{"formula": "YSrBa2S4", "sg": "P2/m, #10", "xc": "r2SCAN+rVV10", "absorption cross section per particle volume (C_abs/V) for a small sphere immersed in water, 400 to 700 nm [μm²/μm³]": 1.2, "absorption cross section per particle volume (C_abs/V) for a small sphere immersed in water, 700 to 1350 nm [μm²/μm³]": 28}
{"formula": "CoZrB4", "sg": "Pbam, #55", "xc": "DFT-r2SCAN", "Bader volume averaged over Zr sites [Å^3]": 11.3, "Bader volume averaged over Co sites [Å^3]": 9.2, "Bader volume averaged over B sites [Å^3]": 7.9}
{"formula": "Li6OsN4", "sg": "P42/nmc", "xc": "DFT-HSE06", "theoretical direct band gap [eV]": 1.26}
{"formula": "LiSbSiO5", "sg": "C2/c, #15", "xc": "DFT-r2SCAN", "E_form [eV atom⁻¹]": -2.29}